Compound, Symmetry, System, Method, Remark, Result
(101)-oriented Bi2 Cu1 surface, "I4/mcm, #140", 8.8 Å film, LDA, doubtful, "near-Fermi-level density of states (DOS, window half-width ≈ 0.2 eV) 0.514 states/eV per atom"
Ge3 Si2 Sn1, "P3m1, #156", -, MACE-MPA-0 (machine-learned potential), -, second-order elastic constant C44 28.14 GPa
O8 Sn1 Ti3, "R-3, #148", -, LAK, doubtful: it includes the strain energy of another functional's geometry, enthalpy of formation -2.86 eV/atom
Ag1 Ba1 O2, -, "film, in (001) orientation,, about 9 Å thick (on the ordered crystal's own axes)", r2SCAN, -, ionisation energy 4.31 eV
(100)-oriented Ge2 Si1 surface, "Pmn21, #31", "8.0 Å film, hydrogen-capped", TPSS, -, conduction band minimum below the vacuum level 3.32 eV
antiperovskite Ca3SnO, Pm-3m, "H substituting for O, 1 in 7", PBE, -, theoretical E_LUMO − E_HOMO 0.000 eV
Ge3Si, P3m1, "(11-20) surface, 12.0 Å film, hydrogen-capped", optB86b-vdW, -, conduction band minimum below the vacuum level 3.72 eV
HfPtSe3Te, P3m1, "Ti substituting for Hf, 1 in 4", PBE+D3(BJ), -, "near-Fermi-level density of states (DOS, window half-width ≈ 0.4 eV) 0.299 states/eV per atom"